| Formula | Space group | System | Method | Result |
|---|---|---|---|---|
| NaCaCu2H6 | Fm-3m | spin-orbit: if heavy | r2SCAN | phonon-limited resistivity at 300 K along the best direction in r2SCAN, with any correction for spin-orbit coupling 8.14 μΩ cm; ratio of the highest to the lowest resistivity by direction in r2SCAN, with any correction for spin-orbit coupling 1.00; phonon-limited resistivity at 77 K by Ziman's formula in r2SCAN, with any correction for spin-orbit coupling 0.38 μΩ cm; rise of the phonon-limited resistivity with temperature at 300 K 0.740 % per K; Drude lifetime of the electrons at 300 K in r2SCAN, with any correction for spin-orbit coupling 24.0 fs; plasma energy in r2SCAN, with any correction for spin-orbit coupling 5.01 eV |
| B<sub>4</sub>MgN<sub>3</sub>Ti<sub>4</sub> | P-3m1 | spin-orbit: if heavy | r2SCAN | phonon-limited resistivity at 300 K along the best direction in r2SCAN, with any correction for spin-orbit coupling 52.86 μΩ cm; ratio of the highest to the lowest resistivity by direction in r2SCAN, with any correction for spin-orbit coupling 1.55; phonon-limited resistivity at 77 K by Ziman's formula in r2SCAN, with any correction for spin-orbit coupling 3.55 μΩ cm; rise of the phonon-limited resistivity with temperature at 300 K 0.467 % per K; Drude lifetime of the electrons at 300 K in r2SCAN, with any correction for spin-orbit coupling 7.4 fs; plasma energy in r2SCAN, with any correction for spin-orbit coupling 3.32 eV |
| B<sub>6</sub>TiZr<sub>2</sub> | P6/mmm | - | r2SCAN | phonon-limited resistivity at 300 K along the best direction in r2SCAN, with any correction for spin-orbit coupling 5.78 μΩ cm |
| TiSiSe | P4/nmm | spin-orbit: if heavy | r2SCAN | phonon-limited resistivity at 300 K along the best direction in r2SCAN, with any correction for spin-orbit coupling 14.34 μΩ cm; ratio of the highest to the lowest resistivity by direction in r2SCAN, with any correction for spin-orbit coupling 9.38; phonon-limited resistivity at 77 K by Ziman's formula 2.11 μΩ cm; rise of the phonon-limited resistivity with temperature at 300 K in r2SCAN, with any correction for spin-orbit coupling 0.406 % per K; Drude lifetime of the electrons at 300 K in r2SCAN, with any correction for spin-orbit coupling 34.4 fs; plasma energy in r2SCAN, with any correction for spin-orbit coupling 2.64 eV |
| CaF2-type CoSi<sub>2</sub> | - | spin-orbit: if heavy | r2SCAN | phonon-limited resistivity at 300 K along the best direction in r2SCAN, with any correction for spin-orbit coupling 9.02 μΩ cm; ratio of the highest to the lowest resistivity by direction in r2SCAN, with any correction for spin-orbit coupling 1.00; phonon-limited resistivity at 77 K by Ziman's formula in r2SCAN, with any correction for spin-orbit coupling 0.74 μΩ cm; rise of the phonon-limited resistivity with temperature at 300 K in r2SCAN, with any correction for spin-orbit coupling 0.419 % per K; Drude lifetime of the electrons at 300 K in r2SCAN, with any correction for spin-orbit coupling 12.6 fs; plasma energy in r2SCAN, with any correction for spin-orbit coupling 6.55 eV |
| L12 Cu3Al | Pm-3m | spin-orbit: if heavy | r2SCAN | phonon-limited resistivity at 300 K along the best direction in r2SCAN, with any correction for spin-orbit coupling 3.99 μΩ cm; ratio of the highest to the lowest resistivity by direction in r2SCAN, with any correction for spin-orbit coupling 1.00; phonon-limited resistivity at 77 K by Ziman's formula in r2SCAN, with any correction for spin-orbit coupling 0.61 μΩ cm; rise of the phonon-limited resistivity with temperature at 300 K in r2SCAN, with any correction for spin-orbit coupling 0.366 % per K; Drude lifetime of the electrons at 300 K in r2SCAN, with any correction for spin-orbit coupling 15.0 fs; plasma energy in r2SCAN, with any correction for spin-orbit coupling 9.05 eV |
| B<sub>6</sub>ScTi<sub>3</sub> | Amm2 | spin-orbit: if heavy | r2SCAN | phonon-limited resistivity at 300 K along the best direction in r2SCAN, with any correction for spin-orbit coupling 11.64 μΩ cm; ratio of the highest to the lowest resistivity by direction in r2SCAN, with any correction for spin-orbit coupling 2.92; phonon-limited resistivity at 77 K by Ziman's formula in r2SCAN, with any correction for spin-orbit coupling 0.65 μΩ cm; rise of the phonon-limited resistivity with temperature at 300 K 0.504 % per K; Drude lifetime of the electrons at 300 K in r2SCAN, with any correction for spin-orbit coupling 17.8 fs; plasma energy in r2SCAN, with any correction for spin-orbit coupling 3.90 eV |
| OZr<sub>2</sub> | Pnnm | spin-orbit: if heavy | r2SCAN | phonon-limited resistivity at 300 K along the best direction in r2SCAN, with any correction for spin-orbit coupling 26.66 μΩ cm; ratio of the highest to the lowest resistivity by direction in r2SCAN, with any correction for spin-orbit coupling 1.80; phonon-limited resistivity at 77 K by Ziman's formula 3.99 μΩ cm; rise of the phonon-limited resistivity with temperature at 300 K in r2SCAN, with any correction for spin-orbit coupling 0.391 % per K; Drude lifetime of the electrons at 300 K in r2SCAN, with any correction for spin-orbit coupling 14.0 fs; plasma energy in r2SCAN, with any correction for spin-orbit coupling 3.16 eV |